Simulation summary

Within rVV10, ScAs<sub>3</sub>Se<sub>2</sub>Te<sub>4</sub> in R3m, rhombohedral is found to have an average volume per atom of 28 A^3/atom.

Mg<sub>2</sub>Ti<sub>3</sub> in R-3m, rhombohedral (-2.4% biaxial strain in the (0001) plane) was studied in EAM (force field), where its lowest ω<sub>opt</sub>(Γ) (< 0 if imaginary) equals 176.9 cm⁻¹.

Within optB88-vdW, ordered Sn<sub>0.1</sub>Ge<sub>0.3</sub>Si<sub>0.6</sub> in I-4m2, tetragonal is found to have a hole effective mass m<sub>h</sub>* harmonically averaged over directions of 0.138 mₑ.

IrTaCa in P4/nmm, tetragonal was studied in hybrid DFT (HSE06), where its electronic DOS in a window of about ±0.2 eV centered on the Fermi energy equals 0.558 states/eV per atom.